Q: What does r2SCAN give for a neutral vacancy on the zirconium sublattice (V_Zr) (next to 7 Cu) in Zr4CoCu3 in Pmm2, no. 25 (32-atom cell, from the pure elements)?
A: The formation energy E_f is 2.79 eV.

Task: estimate the PBEsol result for neutral niobium on the aluminum site (Nb_Al) (site 3 of 5) in Nb2MoAl9 in C2/m, no. 12 (36-atom cell, from the pure elements).
Answer: formation energy E_f 1.75 eV